Calculated properties

When CrInBF6 in P1, #1 is calculated with PBEsol+U, the largest spin moment on one atom is 3.752 μB.

We ran PBEsol on a neutral interstitial H atom in MoNiF6 in R-3, #148 (32-atom supercell) (remark: doubtful: the result may have an error that comes from the set-up or the analysis) and found that its largest spin moment on one atom is 1.515 μB.

When neutral interstitial Ni in NiCu2SiO5 in C2/m, #12 (36-atom supercell) is calculated with r2SCAN+rVV10, the largest spin moment on one atom is 1.692 μB.

We ran rMS-RPBEl on Cs2UBr6 (cesium hexabromouranate(IV)) in Fm-3m, #225 and found that its largest spin moment on one atom is 2.132 μB.

When MgCr2Te4 in I41/amd is calculated with PBEsol, the largest spin moment on one atom is 3.089 μB.

When InCo2FeN in P2/m, #10 is calculated with HSE12, the largest spin moment on one atom is 2.597 μB.

When a Ba-on-Rb substitution (next to 2 Br and 4 Cl) in Rb4Cl3Br in I4/mmm, #139 (1 out of 16) is calculated with HSE06, the largest spin moment on one atom is 0.011 μB.

We ran vdW-DF on a (110)-oriented film of IrMo (thickness ≈ 10 Å, indexed as {100} in the underlying cubic cell, Co substituted for the outermost Ir) (remark: doubtful) and found that its largest spin moment on one atom is 0.704 μB.

When Na4NpO5 in I4/m is calculated with PBEsol+SOC (remark: doubtful: the moment doesn't fit the electron count, so bands are partly filled on this k-mesh), the largest spin moment on one atom is 0.967 μB and the largest orbital moment on one atom, in size is 0.620 μB.

When a (001) slab of Cs2PuO2Cl4 (cesium plutonyl chloride) in C2/m, #12 (5.9 Å slab) is calculated with r2SCAN, the largest spin moment on one atom is 2.253 μB.

We ran PBEsol on ZnGdPO(11-20) surface in R-3m, #166 (5.8 Å slab) and found that its largest spin moment on one atom is 6.832 μB.

When a (001)-oriented film of BiRuPb2O6 (thickness: approx. 8 Å, indexing: ordered cell, substitution: Ba for outermost Pb) is calculated with HISS, the largest spin moment on one atom is 1.774 μB.